transition-state theory on HSE06-D3(BJ)//r²SCAN+rVV10 predicts that HfCl4 adsorbed on AlN(0001), with NH2 on three in four of the top Al atoms and NH3 on the rest (1.00 nm² cell) (remark: not checked against measurements; the polar slab has an unscreened field) has an Arrhenius parameter Ea of molecular desorption at 250 °C of 1.85 eV, a log10 of the molecular desorption rate constant in s⁻¹ at 150 °C of -3.2, a log10 of the molecular desorption rate constant in s⁻¹ at 250 °C of 1.0, a log10 of the molecular desorption rate constant in s⁻¹ at 350 °C of 3.9 and a log10 of the molecular desorption rate constant in s⁻¹ at 450 °C of 5.9.